Calculated properties

## KLaSi2O6 (Fm-3m)
r2SCAN+D3(BJ) results
effective mass of electrons: 0.34 m_e

## cesium niobate (R3m)
vdW-DF2 results
effective mass of electrons: 1.39 m_e

## Pb2Nb2O7 (C2/m)
r²SCAN results
effective mass of electrons: 0.67 m_e

## ordered Rb0.5Li0.5I (Cmcm)
HSE06 results
effective mass of electrons: 0.34 m_e

## Rb3Ag2I5 (Immm)
r²SCAN results
effective mass of electrons: 0.30 m_e

## MgZnHg2S4 (Cm)
GGA-PBEsol results
effective mass of electrons: 0.08 m_e

## PbB2ZrO6 (R-3)
TASK results
remark: doubtful
effective mass of electrons: 1.62 m_e

## Cd5MgS4TeSe (Pm)
GGA-PBEsol results
effective mass of electrons: 0.11 m_e